First-principles data

We ran r2SCAN+U+rVV10 on LiTlFeBr4 (I-4, no. 82) and found that its net spin moment is 0.00 μB/atom. When Hf2MnNi9 (P4/mmm) is calculated with r2SCAN meta-GGA, the net spin moment is 0.47 μB/atom.